First-principles data

PtTeSe4 (P-1), sheet, 3 layers; optB88-vdW; electron affinity: 4.9 eV